Task: estimate the DFT-PBE result for matlockite (PbFCl) (P4/nmm) (at 4 GPa).
Answer: hole mass (harmonic mean over directions) 0.836 m_e

Task: estimate the DFT-PBEsol result for Zn2CdMg3O6 (Cm, No. 8) ((001) biaxial strain, ε = -1%) (remark: doubtful).
Answer: hole mass (harmonic mean over directions) 0.971 m_e

Task: estimate the TASK result for AlIn2PAs2 (Imm2, No. 44) ([010]–[001] shear strain: +1.5%).
Answer: hole mass (harmonic mean over directions) 0.235 m_e

Q: What does LAK give for Cd2PbGeO6 (R3)?
A: The hole mass (harmonic mean over directions) is 2.504 m_e.

Q: What does PBE+U give for TaLiF3 (R-3, No. 148) (remark: doubtful)?
A: The hole mass (harmonic mean over directions) is 0.216 m_e.

Q: What does DFT-PBEsol give for AlGa6P2As5 (R3m, No. 160) (under uniaxial strain of +2% in the [0001] direction)?
A: The hole mass (harmonic mean over directions) is 0.125 m_e, the energy relative to the unstrained cell is 3.545 meV/atom and the uniaxial stress, positive in tension is 2.698 GPa.

Task: estimate the DFT-PBEsol result for Ge2N2O (Cmc21) (+0.5% biaxial strain in the (001) plane).
Answer: hole mass (harmonic mean over directions) 1.581 m_e, energy relative to the unstrained cell 0.373 meV/atom and mean in-plane stress, positive in tension 1.043 GPa

Task: estimate the DFT-PBEsol result for ordered LiTa0.5Nb0.5O3 (C2/m, No. 12) (under uniaxial strain of -2.4% in the [100] direction) (remark: doubtful).
Answer: hole mass (harmonic mean over directions) 1.596 m_e

Q: What does DFT-PBE give for Bi3AsO7 (P-1, No. 2)?
A: The hole mass (harmonic mean over directions) is 1.917 m_e.

Task: estimate the AM05 result for ferroelectric LiNbO3 (R3c).
Answer: hole mass (harmonic mean over directions) 1.911 m_e

Task: estimate the DFT-PBE result for Sn2MgO5 (Cmcm, No. 63) (under uniaxial strain of +1% in the [010] direction) (remark: doubtful).
Answer: hole mass (harmonic mean over directions) 1.681 m_e

Task: estimate the DFT-PBE result for WHfO5 (Pmn2_1, No. 31) (under uniaxial strain of -0.5% in the [001] direction) (remark: doubtful).
Answer: hole mass (harmonic mean over directions) 1.805 m_e